- FeRh2Se4 (P-1), point defect Cr_Fe, substitution level 1/4: DFT-PBEsol lattice constant a 3.653 Å, lattice constant b 6.252 Å, lattice constant c 6.371 Å, mean distance from the doped site to its 8 nearest neighbours 2.545 Å, change in volume per atom 1.310 %
- HfNi2Si2 (I4/mmm), (100) face, thickness t = 3.7 Å: DFT-r2SCAN surface energy 2.23 J/m2
- Sc2IrAl (Fm-3m), point defect Ta_Sc, substitution level 1/16: DFT-HSE06 substitution energy 1.19 eV
- CsO4I (I4_1/amd): DFT-PBEsol mean electron effective mass 0.64 m_e
- PdAl2 (Fm-3m), point defect Pt_Pd, doped with 25% platinum: DFT-r2SCAN (remark: doubtful) density of states within about 0.4 eV of the Fermi level 0.318 states/eV per atom
- CrMnAl (I4mm), point defect Fe_Cr, substitution level 1/9: DFT-PBEsol substitution energy -0.12 eV
- CrTi2Te4 (C2/m), (110) face, thickness t = 10.8 Å: DFT-r2SCAN (remark: doubtful: it includes the strain energy of another functional's geometry) surface energy 0.44 J/m2
- InAl2 (P-3m1), (11-20) face, thickness t = 7.5 Å: DFT (LDA) work function 4.04 eV